First-principles data

At the DFT-r2SCAN level, monoclinic TiIrSi₂ (space group P2₁/m) (+2% biaxial strain in the (001) plane) shows a density of states within about 0.2 eV of the Fermi level of 0.460 states/eV per atom, an energy relative to the unstrained cell of 8.706 meV/atom and a mean in-plane stress, positive in tension of 5.022 GPa.
At the DFT-PBE level, orthorhombic TaNbN₂ (space group Imm2) (-3% biaxial strain in the (100) plane) shows a density of states within about 0.2 eV of the Fermi level of 0.074 states/eV per atom.
According to DFT-PBEsol, SrSnO2S (space group P4/mmm) (at 3 GPa) (remark: doubtful) has a density of states within about 0.2 eV of the Fermi level of 0.043 states/eV per atom.
According to DFT-PBE, monoclinic W₃Mo (space group P2/m) (-1.5% uniaxial strain along [100]) has a density of states within about 0.2 eV of the Fermi level of 0.497 states/eV per atom.
At the SCAN level, AlAs (space group R-3m) shows a density of states within about 0.2 eV of the Fermi level of 0.360 states/eV per atom and a mean Fermi velocity of 7.487 10⁵ m/s.
Experimentally, Ag (Fm-3m) has a shear modulus of 30.3 GPa (293 K, isotropic aggregate), a Young's modulus of 79 GPa (fcc), a C12 of 90 GPa (fcc, single crystal) and a C44 of 43.7 GPa (single crystal). According to DFT-PBEsol, Ag (space group Fm-3m) has a density of states within about 0.2 eV of the Fermi level of 0.263 states/eV per atom, a mean Fermi velocity of 14.18 10⁵ m/s, a shear modulus (Hill average) of 35.07 GPa, a Young's modulus (Hill average) of 95.83 GPa, an elastic constant C12 of 107.0 GPa and an elastic constant C44 of 53.44 GPa.
At the rSCAN level, trigonal In₂BP₂As (space group P3m1) shows a density of states within about 0.2 eV of the Fermi level of 0.048 states/eV per atom.
According to DFT-PBEsol, cubic Sn₃Sb₂ (space group Pn-3m) (on the lattice of Zn3Sb2) (remark: doubtful: the k-mesh, or the interpolation on it, may be too coarse) has a density of states within about 0.2 eV of the Fermi level of 0.506 states/eV per atom.
According to LDA (VWN), tetragonal MnFePt₂ (space group I-4m2) has a density of states within about 0.2 eV of the Fermi level of 0.801 states/eV per atom, a mean Fermi velocity of 2.912 10⁵ m/s, a spin polarisation near the Fermi level of 56.54 % and a largest spin moment on one atom of 3.372 μB.
At the vdW-DF-cx level, rhombohedral AuGaSeTe (space group R3m) shows a density of states within about 0.2 eV of the Fermi level of 0.190 states/eV per atom and a mean Fermi velocity of 3.979 10⁵ m/s.
According to r²SCAN+rVV10, orthorhombic PtIrGeSi (space group Pmn2₁) (-1% uniaxial strain along [010]) has a density of states within about 0.2 eV of the Fermi level of 0.129 states/eV per atom.
At the DFT-PBE level, orthorhombic GaAlNP (space group Pmm2) (remark: doubtful) shows a density of states within about 0.2 eV of the Fermi level of 0.035 states/eV per atom.
According to WC, monoclinic Pd₂Ni₂GeSi₃ (space group Pm) has a density of states within about 0.2 eV of the Fermi level of 0.337 states/eV per atom.
According to LAK, WMoN2 (space group Pmc21) has a density of states within about 0.2 eV of the Fermi level of 0.329 states/eV per atom.
According to DFT-PBEsol, cubic NbMo (space group Pm-3m) has a density of states within about 0.2 eV of the Fermi level of 0.567 states/eV per atom, a mean Fermi velocity of 8.648 10⁵ m/s, a shear modulus (Hill average) of 87.23 GPa, a Young's modulus (Hill average) of 232.5 GPa, an elastic constant C11 of 402.7 GPa and an elastic constant C12 of 145.5 GPa.
According to DFT-PBE, hexagonal FeIr₂Ni (space group P-6m2) (on the lattice of FeCo2Ni) has a density of states within about 0.2 eV of the Fermi level of 1.109 states/eV per atom and a mean Fermi velocity of 3.656 10⁵ m/s.
At the DFT-PBE level, monoclinic MnFe₂CoNi₂ (space group P2/m) shows a density of states within about 0.2 eV of the Fermi level of 0.702 states/eV per atom, a spin polarisation near the Fermi level of -44.02 % and a largest spin moment on one atom of 3.206 μB.
At the DFT-PBE level, C11b TaNi₂ (at 3 GPa) shows a density of states within about 0.2 eV of the Fermi level of 0.442 states/eV per atom, a mean Fermi velocity of 4.160 10⁵ m/s, a Drude plasma energy (mean over directions) of 4.170 eV, a Drude plasma energy (in the basal plane) of 4.314 eV, a Drude plasma energy (along c) of 3.865 eV and a resistivity times mean free path, ρλ (mean over directions) of 13.23 10⁻¹⁶ Ω m².
According to rSCAN, orthorhombic ZrVMn (space group Imma) (+1.5% uniaxial strain along [010]) has a density of states within about 0.2 eV of the Fermi level of 0.715 states/eV per atom.
At the r²SCAN+rVV10 level, rhombohedral InGaNAs (space group R3m) (+1.12% shear strain between [0001] and [1-100]) shows a density of states within about 0.2 eV of the Fermi level of 0.308 states/eV per atom.
At the DFT-r2SCAN level, monoclinic HfZr₃N₄ (space group C2/m) (-3% uniaxial strain along [100], other dimensions held) shows a density of states within about 0.2 eV of the Fermi level of 0.298 states/eV per atom, an energy relative to the unstrained cell of 16.05 meV/atom and a uniaxial stress, positive in tension of -14.45 GPa.
According to DFT (LDA), LaMnRuSi2 (space group I-4m2) (+1.5% uniaxial strain along [100]) has a density of states within about 0.2 eV of the Fermi level of 0.739 states/eV per atom, a spin polarisation near the Fermi level of -29.75 % and a largest spin moment on one atom of 2.238 μB.
According to DFT-PBEsol, δ′-NbN (space group P63/mmc) has a density of states within about 0.2 eV of the Fermi level of 0.310 states/eV per atom and a mean Fermi velocity of 4.188 10⁵ m/s.
At the WC level, NiAs-type BiNi shows a density of states within about 0.2 eV of the Fermi level of 0.658 states/eV per atom and a mean Fermi velocity of 5.899 10⁵ m/s.
According to LDA (VWN), cubic Fe (space group Fm-3m) (remark: doubtful) has a density of states within about 0.2 eV of the Fermi level of 1.608 states/eV per atom and a mean Fermi velocity of 3.790 10⁵ m/s.
At the DFT-PBE level, VNBr (space group Cmmm) (at 6 GPa) shows a density of states within about 0.2 eV of the Fermi level of 0.417 states/eV per atom, a spin polarisation near the Fermi level of 57.66 % and a largest spin moment on one atom of 0.729 μB.
According to DFT (LDA), Fe4RhCo3 (space group P4/mmm) (-3.6% biaxial strain in the (001) plane) has a density of states within about 0.2 eV of the Fermi level of 1.148 states/eV per atom, a spin polarisation near the Fermi level of -54.44 % and a largest spin moment on one atom of 2.632 μB.
According to DFT-r2SCAN, monoclinic RuPdNi₂Ge₄ (space group Pm) (+1.5% biaxial strain in the (001) plane) has a density of states within about 0.2 eV of the Fermi level of 0.361 states/eV per atom, an energy relative to the unstrained cell of 4.466 meV/atom and a mean in-plane stress, positive in tension of 3.320 GPa.
According to DFT-PBEsol, rhombohedral SbGaNAs (space group R3m) has a density of states within about 0.2 eV of the Fermi level of 0.432 states/eV per atom and a mean Fermi velocity of 5.720 10⁵ m/s.
According to DFT-PBE, As (space group Pm-3m) has a density of states within about 0.2 eV of the Fermi level of 0.441 states/eV per atom.
At the DFT-r2SCAN level, MnP-type CrP shows a density of states within about 0.2 eV of the Fermi level of 0.734 states/eV per atom.
According to DFT-PBEsol, a free-standing 2D crystal of NbSeTe (+2% biaxial strain in its plane) has a density of states within about 0.2 eV of the Fermi level of 0.965 states/eV per atom, an energy relative to the unstrained cell of 8.160 meV/atom and a mean in-plane stress, positive in tension of 1.741 N/m.